First-principles data

Crystal & Symmetry & Case & experimental value & Method & Remark & Result \\
\hline
nitrosonium hexafluorophosphate ((NO)(PF$_{6}$)) & R3m & - & - & r²SCAN+rVV10 & - & volume per atom 12 Å3/atom \\
lizardite-1T (Mg$_{3}$Si$_{2}$O$_{5}$(OH)$_{4}$) & - & (10$\bar{1}$3)-oriented surface & - & r²SCAN+rVV10 & - & surface energy γ 0.9 J/m^2 \\
InPaO$_{3}$(100) & Pm$\bar{3}$m & - & - & r2SCAN & - & IP 5.2 eV \\
alpha-germanium monoselenide & - & - & formation enthalpy -50.3 kJ/mol (298.15 K) & r²SCAN+rVV10 & - & heat of formation -0.2 eV atom⁻¹ \\
Cd3Zn5Br16 & C2 & (100) surface & - & r2SCAN & - & surface energy γ 0.1 J/m^2 \\
SrCaMg$_{4}$BiSb$_{3}$ & P3m1 & - & - & r2SCAN & - & volume per atom 30 Å3/atom \\
Pd$_{2}$GeAs & Pmn2$_{1}$ & - & - & r2SCAN & - & r2SCAN logarithmically averaged phonon energy ħω_log 11.3 meV; λ$_{L}$ (clean limit, r2SCAN) 52 nm; clean-limit coherence length (r2SCAN) 317 nm; r2SCAN superconducting gap anisotropy on the Fermi surface 45 %; electron–phonon coupling constant times mean square phonon energy in r2SCAN 107 meV² \\
Ba$_{4}$Mo$_{6}$O$_{19}$(100) & I23 & - & - & r2SCAN & - & surface energy γ 0.7 J/m^2 \\
MgMnTeO6 & P42nm & temperature: 300 & - & HSE06 & without scattering by spins & lattice thermal conductivity along the most conductive direction at room temperature from the Boltzmann transport equation with HSE06 31.52 W m⁻¹ K⁻¹; Tr(κ$_{L}$)/3 of the isotope-pure crystal at room temperature from the phonon Boltzmann equation with HSE06 27.68 W m⁻¹ K⁻¹; lattice thermal conductivity along the a axis at room temperature from the Boltzmann transport equation with HSE06 24.60 W m⁻¹ K⁻¹; BTE-calculated LTC along the b axis at room temperature using HSE06 24.60 W m⁻¹ K⁻¹; HSE06 κ$_{ph}$(300 K) along the crystallographic c axis from the Peierls–Boltzmann equation 31.52 W m⁻¹ K⁻¹ \\
Bi$_{3}$Te$_{4}$ & R$\bar{3}$m & - & - & r²SCAN+rVV10 & - & net magnetic moment μ 0.0 μB/atom \\
Y$_{3}$ONS$_{2}$ & R3m & - & - & HSE06 & - & theoretical band-gap energy 2.2 eV \\
AgMg$_{2}$InS$_{4}$ & Cmmm & - & - & r2SCAN & - & heat of formation -1.1 eV atom⁻¹ \\
half-Heusler yttrium palladium bismuthide & - & - & - & r2SCAN & - & volume per atom 25 Å3/atom \\
TaMo & Imma & spin-orbit: if heavy & - & the Boltzmann equation for a metal (r²SCAN, scaled by Ziman's formula, with PBEsol's spin-orbit correction) & - & Ziman resistivity ρ$_{e}$-ph at T = 77 K (r²SCAN plus SOC correction, if any) 1.04 μΩ-cm \\
Nd7ThB48 & P4/mmm & - & - & r2SCAN & - & ρ 5.20 g/cm3; formation energy ΔE$_{cp}$ relative to the most competing phases 2 meV per atom; electronic density of states at the Fermi level N(E$_{F}$) 0.11 per eV per atom \\
Mg$_{2}$ZnN$_{2}$(01$\bar{1}$2) & P3m1 & - & - & r2SCAN & may be polar & surface energy γ 1.4 J/m^2 \\
Ra$_{3}$SnS & Pnma & - & - & r2SCAN & - & shear elastic modulus 12 GPa; Young's modulus of elasticity 31 GPa \\
Cu$_{4}$ZnGa$_{4}$Al$_{3}$ & P$\bar{4}$3m & - & - & r2SCAN & - & ρ 6.05 g/cm3; formation energy ΔE$_{cp}$ relative to the most competing phases 15 meV per atom; cohesive energy E$_{c}$ 3.40 eV atom⁻¹; electronic density of states at the Fermi level N(E$_{F}$) 0.26 per eV per atom \\
Ti(SeO$_{3}$)$_{2}$ & Pa$\bar{3}$ & - & - & r²SCAN+rVV10 & - & shear elastic modulus 30 GPa; Young's modulus of elasticity 71 GPa \\
Ca$_{2}$(O$_{2}$)F$_{2}$ & P$\bar{3}$m1 & - & - & BSE on r²SCAN & - & O K-edge linear dichroism 15.36 Mb; redshift of the first oxygen K-edge peak from the conduction band onset by the Bethe-Salpeter equation 5.3 eV \\
Zn$_{4}$Ta$_{2}$O$_{9}$ & P$\bar{3}$c1 & - & - & r2SCAN & - & heat of formation -2.3 eV atom⁻¹ \\
Ag2Te2O7 & Imma & - & - & HSE06 & - & theoretical band-gap energy 0.7 eV \\
ordered PbSn$_{0.5}$Ge$_{0.5}$S$_{2}$(01$\bar{1}$5) & R3m & - & - & r2SCAN & - & surface energy γ 0.2 J/m^2 \\
Zn$_{3}$BeAl$_{8}$O$_{16}$(10$\bar{1}$2) & P6$_{3}$mc & - & - & r2SCAN & may be polar & surface energy γ 2.0 J/m^2 \\